Simulation summary

potassium chloride (100) (Fm-3m)/potassium cuprate(III) (010) (Cmcm) by r²SCAN+rVV10 => work of separation 0.257 J/m², shortest distance across 2.84 Å, interface dipole 1.39 eV
magnesium(0001) (P63/mmc)/zinc germanium phosphide (101) (I-42d) by r²SCAN+rVV10 (remark: this method failed a lab check: work of separation) => work of separation 1.33 J/m²